Simulation summary

Within r2SCAN, Ti5Ru4In [P4/mmm] is found to have a real permittivity ε′ at 633 nm of 18 and an absorptive part ε2 of the complex permittivity for 633 nm light of 34.